{"compound": "B2 ruthenium aluminide", "system": "-0.75% biaxial strain parallel to (110)", "method": "r²SCAN", "crystal density [g/cm3]": 8.099, "mean nearest-neighbour (NN) spacing [Å]": 2.563, "smallest first-neighbour distance of ruthenium [Å]": 2.563, "longest Ru–neighbour distance in the first coordination sphere [Å]": 2.585, "out-of-plane strain normal to (110) [%]": 0.536, "measured": "unstrained RuAl (B2, Pm-3m): density = 7.95 g/cm³"}
{"compound": "VRh", "space_group": "P2/m, #10", "system": "+2% biaxial strain parallel to (001)", "method": "LDA", "D(E) averaged from about 0.2 eV below to about 0.2 eV above E_F [states/eV per atom]": 0.764, "E(ε) − E(0) [meV per atom]": 15.45, "avg. in-plane stress (+ = tension) [GPa]": 8.679}
{"compound": "Hf₂CS", "space_group": "R3̄m, #166", "method": "GGA-PBEsol", "D(E) averaged from about 0.2 eV below to about 0.2 eV above E_F [states/eV per atom]": 0.323, "mean Fermi velocity ⟨v_F⟩ [10⁵ m/s]": 4.452, "Voigt–Reuss–Hill shear modulus [GPa]": 106.1, "Young's modulus (Voigt–Reuss–Hill average) [GPa]": 265.4, "single-crystal elastic constant C11 [GPa]": 323.1, "single-crystal elastic constant C12 [GPa]": 102.2}
{"compound": "Rh2O3(II)-type gallium(III) oxide", "system": "-1% biaxial strain parallel to (100)", "method": "HSE", "calculated minimum direct band gap [eV]": 4.619, "measured": "unstrained Ga2O3 (β, C2/m): smallest direct gap = 4.9 eV (ARPES)"}
{"compound": "Sr₂CdH₆", "space_group": "Fm3̄m, #225", "method": "PET-OMAD-S (machine-learned potential)", "mean atomic volume [Å³/atom]": 12.4}
{"compound": "Fe₄SbAs", "space_group": "Imma, #74", "method": "HSE", "mean atomic volume [Å³/atom]": 15.8}
{"compound": "Mg₆ZrS₈", "space_group": "Fm3̄m, #225", "method": "PET-OMAD-S+D3(BJ) (machine-learned potential)", "lowest q = 0 optical phonon frequency ν_opt (minus sign if imaginary) [cm^-1]": 96.49, "κ_l,avg (300 K) [W/m·K]": 5.577, "Tr(κ_L)/3 at room temperature with zero isotopic mass variance [W/m·K]": 5.673}
{"compound": "InAlB₂Sb₄", "space_group": "Pmm2, #25", "method": "PET-MAD-S 1.6 (machine-learned potential)", "mean atomic volume [Å³/atom]": 24.5}
{"compound": "W3MoS2Se6", "space_group": "P3m1", "method": "rVV10", "mean atomic volume [Å³/atom]": 20.6}
{"compound": "WMo2", "space_group": "Cmcm", "method": "HSE", "calculated band gap [eV]": 0.00}
{"compound": "GaAlPN", "space_group": "Pmm2, #25", "method": "r²SCAN", "mean atomic volume [Å³/atom]": 15.1}
{"compound": "SrN₃F", "space_group": "P2₁/m, #11", "method": "HSE", "calculated band gap [eV]": 5.70}